{"compound": "La2ScSi2 (lanthanum scandium silicide)", "space_group": "Immm", "method": "r2SCAN meta-GGA", "average volume per atom [A^3/atom]": 25.8}
{"compound": "Sc-Zn-Sn compound Sc5Zn2Sn", "space_group": "I4/mcm", "method": "r2SCAN meta-GGA", "DOS at the Fermi level (SOC included) [per eV per atom]": 0.46}
{"compound": "Sc-Rh-Pd-Zn compound Sc4RhPd2Zn", "space_group": "R-3m", "method": "r2SCAN meta-GGA", "average volume per atom [A^3/atom]": 17.7}
{"compound": "SrMn(AsO4)2", "space_group": "C2/m", "method": "r²SCAN+U", "elastic stiffness C11 [GPa]": 113, "elastic stiffness C12 [GPa]": 51.0, "elastic stiffness C13 [GPa]": 29.0, "elastic stiffness C22 [GPa]": 225, "elastic stiffness C23 [GPa]": 52.3, "elastic stiffness C33 [GPa]": 115}